Calculated properties

rhombohedral MgCdSiGeO6 (R3) | HSE06@PBE | computed band gap 4.44 eV
hexagonal Sn2N2S (P6_3/mmc) | GGA-PBEsol (remark: doubtful: the cell is unstable against strain in DFT) | elastic modulus C11 157.7 GPa | elastic modulus C12 166.9 GPa | elastic modulus C13 92.07 GPa | elastic modulus C33 206.4 GPa | elastic modulus C44 -35.54 GPa
rhombohedral LaScIn2O6 (R32) | GGA-PBE | computed band gap 2.87 eV
orthorhombic HfMoTi2O8 (C222) | GGA-PBEsol | mass density 5.612 g cm⁻³ | mean distance to the closest neighbouring atom 1.974 Å | a-axis length 5.491 Å | cell length b 9.785 Å | unit cell dimension c 5.487 Å | mean bond length between the Mo site and its 6 nearest neighbours 1.981 Å
monoclinic Pd2Ni2GeSi3 (Pm) | GGA-PBE | distance from silicon to the closest atom in its first coordination shell 2.346 Å | maximum distance from Si to its first-shell neighbors 2.779 Å
tetragonal Mg5S2SeTe2 (I-4m2) | GGA-PBE | electron effective mass m* 0.22 mₑ
trigonal HfCrC (P3m1), with the lattice vectors of HfMoC | GGA-PBEsol | ħω_p,c 2.629 eV | orientation-averaged ρλ product 11.49 10⁻¹⁶ Ω m² | ρ0λ within the basal plane 10.15 10⁻¹⁶ Ω m² | product of resistivity and electron mean free path along the c direction 15.61 10⁻¹⁶ Ω m²
orthorhombic NbMo2WSe8 (Pmm2), biaxially strained by -1.5% in the (010) plane | r2SCAN+D3(BJ) | a-axis length 3.292 Å | cell length b 12.98 Å | unit cell dimension c 5.705 Å | mass density 7.498 g cm⁻³ | mean distance to the closest neighbouring atom 2.526 Å | distance from molybdenum to the closest atom in its first coordination shell 2.522 Å
tetragonal NaLaTi2O6 (sodium lanthanum titanate) (P4/mmm), with the lattice vectors of NaLaZr2O6 | r²SCAN (remark: doubtful) | electron effective mass m* 0.79 mₑ
AlAs (aluminum arsenide), (110) in-plane biaxial strain of +1.6%, no out-of-plane cell relaxation | GLLB-SC | hole effective mass (harmonic mean over directions) 0.276 mₑ
orthorhombic VMnB (Fmmm), with the lattice vectors of NbMnB | r²SCAN | magnetic moment per atom 0.67 μB/atom
HfO2 (Pca21), -0.8% uniaxial strain along [010] | vdW-DF | strain energy 0.704 meV atom⁻¹ | uniaxial stress (tension positive) -2.415 GPa
orthorhombic Ge7Si (Cmm2), biaxially strained by -1% in the (001) plane | GGA-PBEsol | volume per atom 22.2 Å³ per atom
Hf2Sn2SeS7 (P1), +0.5% biaxial strain in the (001) plane | GGA-PBEsol | volume per atom 20.3 Å³ per atom
TaW (Cmmm) | GGA-PBE | mass density 17.77 g cm⁻³ | mean distance to the closest neighbouring atom 2.793 Å | a-axis length 3.242 Å | cell length b 4.622 Å | unit cell dimension c 4.550 Å | mean bond length between the Ta site and its 8 nearest neighbours 2.808 Å
tetragonal Mn3Zn2Tl (P4/mmm) | PET-OMat-S (machine-learned potential) | volume per atom 15.8 Å³ per atom